First-principles data

* ordered TcAs₁.₅P₂.₅ in P1: DFT-PBEsol (remark: without LO-TO splitting) ω_max(Γ) 473 cm⁻¹
* LaAlTe2 in Pm, -3.6% uniaxial strain along [001]: PET-OMat-S (machine-learned potential) average volume per atom 29 Å^3/atom
* ordered Rb₀.₅K₀.₅F in Fm3̄m: DFT-HSE06 calculated VBM–CBM gap 8.3 eV
* Ru₂Rh in R32: r²SCAN+D3(BJ)+SOC D(E) averaged from about 0.2 eV below to about 0.2 eV above E_F 0.819 states/eV per atom
* Mg₃BAsO₃ in P6₃/mmc: r²SCAN50 calculated VBM–CBM gap 3.6 eV
* Mg₃Y₆Cu₂Ni in Cmmm, (010) in-plane biaxial strain of +1%: DFT-r2SCAN longest Ni bond length in the first coordination shell 2.974 Å, relative change in the (010) interplanar spacing -0.889 %
* Mg₂La₄TlGaN₂ in I4/mmm: r²SCAN+D3(BJ)-ATM+SOC average volume per atom 23 Å^3/atom
* B₆Sb₅P in P31m: DFT-r2SCAN (remark: without LO-TO splitting) ω_max(Γ) 688 cm⁻¹